When a film of R-3c LaAlO3 (01-12) on Fm-3m Rh (100) is calculated with r2SCAN+rVV10 (remark: an idealized interface; this method failed its lab check), the frozen-ion inverse interfacial capacitance is 2.1 m²/F and the frozen-ion interfacial contribution to the equivalent oxide thickness is 0.7 Å.

We ran r2SCAN on Ta3Si in contact with ZrO2 (remark: a learned potential made the glass) and found that its vacuum work function of the electrode cleaved from the insulator is 3.851 eV and its unrelaxed interfacial separation energy per unit area is 2.926 J m⁻².

When the interface of BaTiO3 with KNb0.5Ta0.5O3, (001) orientation, at the in-plane lattice constant of BaTiO3 is calculated with a dielectric-dependent hybrid+SOC (remark: this method failed a lab check: barrier for electrons), the band offset CBM(KTa0.5Nb0.5O3) − CBM(BaTiO3) is -0.133 eV.

When a film of Fm-3m TbTe (100) on P-4m2 InGaSb2 (100) [zincblende (110)] is calculated with r2SCAN+rVV10 (remark: this method failed a lab check: work of separation), the work of separation per unit area is 0.96 J m⁻².

We ran r2SCAN+rVV10 on Pd (111) deposited on Al2SiO5 (101) (remark: this method failed a lab check: a work of adhesion's change between two substrates) and found that its interface separation energy is 0.82 J m⁻², its work of adhesion Wad (at most 2γ_metal) is 0.82 J m⁻² and its wetting angle is 125 °.

We ran r2SCAN+rVV10 with HSE06 band edges on P-3m1 MgCl2(0001) on R-3m BaTiF6(11-20) and found that its band offset VBM(MgCl2) − VBM(BaTiF6) is 1.70 eV and its band offset CBM(MgCl2) − CBM(BaTiF6) is 2.06 eV.

We ran r2SCAN on S substituting for As at the Al(001)/GaAs(001) interface, As-terminated (1.56 × 10¹⁴ atoms per square centimeter) (remark: an idealized interface; this method failed its lab check on Si and Ge) and found that its energy at the As site in bulk GaAs relative to the main interface site is 0.95 eV, its dopant energy when replacing arsenic in the seventh atomic layer on the GaAs side, referenced to the principal interface site is 0.77 eV, its energy of the impurity replacing As in the third atomic layer of GaAs with respect to the main interface site is 0.37 eV and its energy on the As site in the first atomic layer of GaAs relative to the main interface site is 0.00 eV.

We ran r2SCAN+rVV10 with HSE06 band edges on a vertical PtS2/MoSTe heterostructure of monolayers (remark: this method failed a lab check: barrier for holes) and found that its band offset VBM(MoSTe) − VBM(PtS2) is 1.988 eV.

We ran HSE06 with r2SCAN's spin-orbit shift on a vertical PtS2/HfSSe heterostructure of monolayers and found that its calculated energy gap of HfSSe is 1.411 eV and its calculated energy gap of PtS2 is 2.621 eV.

When a film of P4/mmm PdHg (110) on P-4m2 AlGaAs2 (100) [zincblende (110)] is calculated with r2SCAN+rVV10 (remark: this method failed a lab check: work of separation), the work of separation per unit area is 1.24 J m⁻².

When a film of I-42d AgAlSe2 (101) on R-3m NaRhO2 (10-14) is calculated with r2SCAN+rVV10, the work of separation per unit area is 1.40 J m⁻², the shortest nearest-neighbour distance across the interface is 1.79 Å and the interface dipole potential is 1.54 eV.

We ran r2SCAN+rVV10 with HSE06 band edges on the Pm-3m Sr3BiN (110)/C2/c LuNbO4 (010) interface and found that its band offset VBM(Sr3BiN) − VBM(LuNbO4) is 4.73 eV and its band offset CBM(Sr3BiN) − CBM(LuNbO4) is 0.25 eV.